PET-OMat-S (machine-learned potential) gives Cs2SCl4Br2 (space group I4/mmm, tetragonal) a shear modulus (Hill average) of 6.57 GPa, a Young's modulus (Hill average) of 16.46 GPa, an elastic constant C11 of 18.27 GPa, an elastic constant C12 of 7.71 GPa, an elastic constant C13 of 7.94 GPa and an elastic constant C33 of 16.09 GPa.

PBEsol predicts that MgYCuP2 (space group P3m1, trigonal) has a shear modulus (Hill average) of 50.02 GPa, a Young's modulus (Hill average) of 124.7 GPa, an elastic constant C11 of 176.6 GPa, an elastic constant C12 of 51.61 GPa and an elastic constant C13 of 51.90 GPa.

PET-OMat-S+D3(BJ) (machine-learned potential) predicts that Na2ScSbSe2S2 (space group P2/m) has a shear modulus (Hill average) of 30.48 GPa, a Young's modulus (Hill average) of 75.21 GPa, a highest zone-centre vibration of the computed cell of 274.8 cm⁻¹, an energy of mixing from Na2ScSbSe4 and Na2ScSbS4 in the P2/m structure of 14.73 meV/atom, a Poisson's ratio (Hill average) of 0.234 and a longitudinal speed of sound in a polycrystal of 4.647 km/s.

PET-OMAD-S+D3(BJ) (machine-learned potential) gives ordered RbKAgAs0.75P0.25 (space group Cm, monoclinic) a shear modulus (Hill average) of 14.25 GPa, a Young's modulus (Hill average) of 36.14 GPa, a highest zone-centre vibration of the computed cell of 302.9 cm⁻¹, an energy of mixing from RbKAgP and RbKAgAs in the P21/m structure of 0.939 meV/atom, a Poisson's ratio (Hill average) of 0.268 and a longitudinal speed of sound in a polycrystal of 3.182 km/s.